First-principles data

| formula | space group | functional | remark | formation energy [eV/atom] |
|---|---|---|---|---|
| NiAs-type scandium monotelluride | - | SCAN | doubtful: it includes the strain energy of another functional's geometry | -1.28 |
| MgPb₃Se₄ | No. 166 | PET-MAD-S 1.6 (machine-learned potential) | - | -0.85 |